We ran DFT-PBEsol on Pt$_{3}$Cu$_{4}$ (R3m) (-1% biaxial strain in the (0001) plane) and found that its density of states within about 0.2 eV of the Fermi level is 0.472 states/eV per atom, its energy relative to the unstrained cell is 3.488 meV/atom and its mean in-plane stress, positive in tension is -4.365 GPa.
When CrV3 (P4/nmm) is calculated with MS1, the density of states within about 0.2 eV of the Fermi level is 1.331 states/eV per atom.
We ran DFT-PBEsol on tetragonal CsO2 (I4/mmm) (+1.2% biaxial strain in the (001) plane) (remark: doubtful: the average over energy may be far from the value at the Fermi level itself, and can even change the other way) and found that its density of states within about 0.2 eV of the Fermi level is 2.201 states/eV per atom.
We ran DFT-HSE06 on Hf$_{2}$VW$_{3}$ (P4/mmm) and found that its density of states within about 0.2 eV of the Fermi level is 1.020 states/eV per atom.
When NbW$_{7}$ (P4/mmm) (+2.4% uniaxial strain along [110]) is calculated with DFT-r2SCAN, the density of states within about 0.2 eV of the Fermi level is 0.340 states/eV per atom, the energy relative to the unstrained cell is 11.97 meV/atom and the uniaxial stress, positive in tension is 9.728 GPa.
We ran LAK on hcp copper (P6$_{3}$/mmc) and found that its density of states within about 0.2 eV of the Fermi level is 0.317 states/eV per atom and its mean Fermi velocity is 10.39 10⁵ m/s.
We ran DFT-HSE06 on Rb2Sc2Bi2S (I4/mmm) and found that its density of states within about 0.2 eV of the Fermi level is 0.121 states/eV per atom.
When Hf$_{2}$OCl$_{5}$ (I4/mmm) is calculated with DFT-PBEsol, the density of states within about 0.2 eV of the Fermi level is 0.309 states/eV per atom.
When Ag4Au4Al (Cm) (+2% biaxial strain in the (001) plane) is calculated with r²SCAN+D3(BJ)-ATM, the density of states within about 0.2 eV of the Fermi level is 0.279 states/eV per atom, the energy relative to the unstrained cell is 3.559 meV/atom and the mean in-plane stress, positive in tension is 1.528 GPa.
When NiS$_{2}$ (nickel disulphide) (P$\bar{3}$m1) is calculated with rev-vdW-DF2, the density of states within about 0.2 eV of the Fermi level is 0.464 states/eV per atom, the mean Fermi velocity is 4.297 10⁵ m/s, the shear modulus (Hill average) is 34.85 GPa, the Young's modulus (Hill average) is 89.34 GPa, the elastic constant C11 is 201.5 GPa and the elastic constant C12 is 65.61 GPa.
When Co$_{4}$NiCu$_{3}$ (R$\bar{3}$m) (at 2.5 GPa) is calculated with DFT-r2SCAN, the density of states within about 0.2 eV of the Fermi level is 0.801 states/eV per atom, the spin polarisation near the Fermi level is -64.18 % and the largest spin moment on one atom is 1.859 μB.
We ran MS-B86bl on Co$_{3}$CuAg$_{4}$ (P3m1) and found that its density of states within about 0.2 eV of the Fermi level is 0.580 states/eV per atom, its spin polarisation near the Fermi level is -49.99 % and its largest spin moment on one atom is 1.999 μB.